Computed values

With HSE06, we obtain for monoclinic TiAu9 in C2/m, monoclinic an electronic density of states near the Fermi level (within about 0.4 eV) of 0.336 states/eV per atom.